Calculated properties

Q: What does PBE+D3(BJ) give for a TlGaPAs(112̄0) slab [No. 160] (6.2 Å slab)?
A: The ionization potential is 5.03 eV.

Q: What does DFT-PBE give for a Ge₂N₂O(010) slab [No. 36] (11.7 Å slab)?
A: The mean distance to the nearest neighbour is 1.791 Å, the distance between the film's outermost nuclei is 10.34 Å and the shortest distance between two atoms is 1.733 Å.

Q: What does DFT-PBEsol give for a neutral Cl vacancy defect (Vac(Cl)) (6-fold site) in Li₆MgCl₈ Suzuki phase (30-atom simulation cell)?
A: The calculated widest gap near the Fermi level is 3.741 eV and the calculated gap between filled and empty levels is 0.361 eV.

In experiments on undoped C (diamond, Fd-3m), the band gap is 5.3 eV (298 K).
Q: What does PBE+D3 give for P substituting for C in C [R-3m] (under +0.5% of biaxial strain in the (111) plane, 6.25% P)?
A: The calculated widest gap near the Fermi level is 3.590 eV and the calculated gap between filled and empty levels is 0.000 eV.

Q: What does DFT-PBE give for a (101)-oriented film of RuNi (t_film ≈ 8 Å, surface ∥ parent {111}_cubic, outermost Ni → Ag)?
A: The density of states within about 0.2 eV of the Fermi level is 1.368 states/eV per atom.

Q: What does DFT (r2SCAN) give for BaPbHf₂O₆ [No. 123]?
A: The energy of formation is -3.19 eV per atom.

Q: What does RPBE give for Cd2TeS [P-4m2]?
A: The bulk modulus is 39 GPa.

Q: What does rSCAN give for a substitutional Mn impurity at the Si site (Mn(Si)) (next to 4 C) in Ge₂SiC [No. 156] (1/8 substitution) (remark: doubtful: it includes the strain energy of another functional's geometry)?
A: The substitution energy is -0.30 eV.